intermetallic NiCu₃ in R-3m, copper-site gold (site 3 of 4), 4.17% Au substitution
functional: DFT-r2SCAN
unit cell dimension a: 2.521 Å
unit cell dimension c: 49.48 Å
avg. dopant–NN distance (12 neighbors): 2.573 Å
relative change in volume per atom: 2.020 %

In₂GaSb₃ (indium gallium antimonide) in C2/m
functional: DFT-r2SCAN
mean atomic volume: 26.7 Å3/atom

(010)-oriented intermetallic PtNi₂Cu₃ surface in Cm, slab thickness = 6.5 Å
functional: vdW-DF-C09
remark: doubtful: it includes the strain energy of another functional's geometry
specific surface energy: 2.74 J m⁻²

MnFeRhSi (manganese iron rhodium silicide) in F-43m
functional: PBEsol+DMFT
calculated band gap: 0.00 eV

ordered InAs₀.₅Sb₀.₅ in I-42d
functional: DFT (LDA)
mean atomic volume: 30.8 Å3/atom

intermetallic FeCoNi₂ in Pm
functional: r2SCAN+rVV10
density of states within about 0.4 eV of the Fermi energy: 0.809 states/eV per atom
spin polarization around the Fermi energy: -63.46 %
maximum site-projected spin moment: 3.001 μ_B

TiPt₃Te₈ (titanium platinum telluride) in P-3m1
functional: r2SCAN+D3(BJ)
unit cell dimension a: 3.995 Å
unit cell dimension c: 22.30 Å

Zr4CoGa in P4/mcc
functional: HSE12s
density of states within about 0.4 eV of the Fermi energy: 1.043 states/eV per atom

Ca2Pd4Ga3Sb in P-4m2, neutral Ca vacancy, 30-atom cell, from the pure elements
functional: mBEEF
remark: doubtful: it includes the strain energy of another functional's geometry
energy of formation: 3.18 eV

Hg2Zn3S2Te3 in Imm2, (010) surface, 8.5 Å film
functional: DFT-r2SCAN
specific surface energy: 0.22 J m⁻²

NbW in Fd-3m, (111) surface, 14.8 Å film
functional: DFT-r2SCAN
density of states within about 0.2 eV of the Fermi energy: 0.786 states/eV per atom

NbPtSeSTe2, sheet
functional: DFT-r2SCAN
unit cell dimension a: 3.643 Å
b-axis length: 6.205 Å
avg. NN distance rNN: 2.562 Å
z_max − z_min of the atomic positions: 3.586 Å
Se–neighbour distance averaged over the 3 closest atoms: 2.539 Å
S–neighbour distance averaged over the 3 closest atoms: 2.501 Å

intermetallic MoPt₉In₂ in P4/mmm, neutral platinum vacancy (site 2 of 4), 24-atom host supercell
functional: DFT-r2SCAN
average outward breathing displacement of the defect's nearest neighbours: -0.042 Å
maximum atomic displacement in the host lattice: 0.166 Å

RuIr4 in I4/m, (110) surface, 17.1 Å film
functional: HSE12
remark: doubtful: it includes the strain energy of another functional's geometry
specific surface energy: 3.76 J m⁻²

(001)-oriented intermetallic V₃Cr₂ surface in I4/mmm, slab thickness = 21.8 Å
functional: optB86b-vdW
density of states within about 0.2 eV of the Fermi energy: 1.092 states/eV per atom

intermetallic Ta₂VRu₅ in Pbam, vanadium-site titanium, site fraction 1/4
functional: DFT-PBEsol
energy of substitution: -0.61 eV

Al2SnI4Br2 in P1
functional: rev-vdW-DF2
mean atomic volume: 38.0 Å3/atom

intermetallic Ag₂CuAl in C2/m
functional: DFT-PBEsol
mean atomic volume: 14.9 Å3/atom

MgNi₄Sb (magnesium nickel antimonide) in F-43m, magnesium-site indium, site fraction 1/4
functional: DFT (LDA)
density of states within about 0.4 eV of the Fermi energy: 0.980 states/eV per atom

In₂Ga₂Se₅Te in Cm, 2D sheet, 2 layers thick
functional: PBEsol+D3
remark: doubtful
work function φ: 5.55 eV

Au₄In₂Sb (gold indium antimonide) in R-3m
functional: DFT-r2SCAN
density of states within about 0.2 eV of the Fermi energy: 0.394 states/eV per atom

(100)-oriented intermetallic Ag₇In₃ surface in C2/m, slab thickness = 21.9 Å
functional: DFT-HSE06
remark: doubtful: it includes the strain energy of another functional's geometry
specific surface energy: 0.76 J m⁻²

LaTiNi2Ge2 in P-3m1, (11-20) surface, 4.1 Å film
functional: DFT-PBEsol
specific surface energy: 1.71 J m⁻²

BaYAgTe3 in Cmcm, Sr substituting for Ba, 1 in 6
functional: DFT-r2SCAN
energy of substitution: 0.48 eV